C1 Ge1 Sn2 (R3m, #160) ((10-10)-plane biaxial strain: -1%) was studied in SevenNet-0 (machine-learned potential), where its E(ε) − E(0) equals 1.169 meV atom⁻¹ and its mean in-plane stress σ∥ (positive = tensile) equals -0.876 GPa. Within PET-MAD-S 1.6 (machine-learned potential), O6 Sn1 Sr2 Zr1 (I4/m, #87) ((001)-plane biaxial strain: +1.5%) is found to have an E(ε) − E(0) of 5.370 meV atom⁻¹ and a mean in-plane stress σ∥ (positive = tensile) of 4.155 GPa. Zr5TiN6 (C2/m) (+4.5% uniaxial strain along [001]) was studied in PET-OMat-S (machine-learned potential), where its E(ε) − E(0) equals 21.46 meV atom⁻¹ and its longitudinal stress in uniaxial tension (+) or compression (−) equals 13.05 GPa. A sheet of CaZnCl4 (+0.75% biaxial strain in its plane) was studied in PET-OMat-S (machine-learned potential), where its E(ε) − E(0) equals 0.582 meV atom⁻¹ and its mean normal membrane stress (tension positive) equals 0.286 N/m. Within PET-OMAD-S (machine-learned potential), C3 Nb1 Ta2 (I4/mmm, #139) (+3% shear deformation between [100] and [001]) is found to have an E(ε) − E(0) of 3.350 meV atom⁻¹ and a τ of 3.279 GPa. Within LDA+U, Al1 Cu2 Ga1 O4 (P-3m1, #164) ((10-10)-plane biaxial strain: +1.2%) is found to have an E(ε) − E(0) of 4.194 meV atom⁻¹ and a mean in-plane stress σ∥ (positive = tensile) of 5.418 GPa. Nb2AsP (Pc) (-2.25% biaxial strain in the (001) plane, other dimensions held) was studied in PET-OMat-S (machine-learned potential), where its E(ε) − E(0) equals 24.46 meV atom⁻¹ and its mean in-plane stress σ∥ (positive = tensile) equals -10.83 GPa. A nanosheet of Ge1 Sb2 Se4 (-0.75% equibiaxial in-plane strain) was studied in rev-vdW-DF2, where its E(ε) − E(0) equals 0.912 meV atom⁻¹ and its mean normal membrane stress (tension positive) equals -0.960 N/m. gamma-TiCu (P4/nmm) (-1.5% uniaxial strain along [110]) was studied in EAM (force field), where its E(ε) − E(0) equals 1.061 meV atom⁻¹ and its longitudinal stress in uniaxial tension (+) or compression (−) equals -1.545 GPa. Within PET-OMAD-S (machine-learned potential), S2 Sc1 Tl1 (P63/mmc, #194) ((0001)-plane biaxial strain: +1%) is found to have an E(ε) − E(0) of 1.442 meV atom⁻¹ and a mean in-plane stress σ∥ (positive = tensile) of 1.035 GPa. Within PBE+D3(BJ), C (Fd-3m) (-1% biaxial strain in the (001) plane) is found to have an E(ε) − E(0) of 4.254 meV atom⁻¹ and a mean in-plane stress σ∥ (positive = tensile) of -12.11 GPa. Within DFT-PBEsol, Nb1 O4 Y1 (P2/c, #13) ((010) plane strained biaxially by +2%, remaining dimensions unchanged) is found to have an E(ε) − E(0) of 11.54 meV atom⁻¹ and a mean in-plane stress σ∥ (positive = tensile) of 7.775 GPa. Ga2 In1 N3 (P-3m1, #164) (uniaxially strained by +2% along [11-20], zero transverse strain) was studied in PET-OMat-S+D3(BJ) (machine-learned potential), where its E(ε) − E(0) equals 4.770 meV atom⁻¹ and its longitudinal stress in uniaxial tension (+) or compression (−) equals 6.862 GPa. Within GFN1-xTB (tight binding), ordered WS0.5Se1.5 (P3m1, #156) (+0.75% uniaxial deformation along [1-100]) is found to have an E(ε) − E(0) of 0.576 meV atom⁻¹ and a longitudinal stress in uniaxial tension (+) or compression (−) of 1.335 GPa. Within PET-OMat-S (machine-learned potential), Co2 Fe3 Mn1 Ni2 (Fmmm, #69) ((001)-plane biaxial strain: +1%) is found to have an E(ε) − E(0) of 1.938 meV atom⁻¹ and a mean in-plane stress σ∥ (positive = tensile) of 2.671 GPa. Within AM05, wurtzite AlP (P63mc) (+2.25% shear strain between [11-20] and [0001]) is found to have an E(ε) − E(0) of 1.188 meV atom⁻¹ and a τ of 0.823 GPa.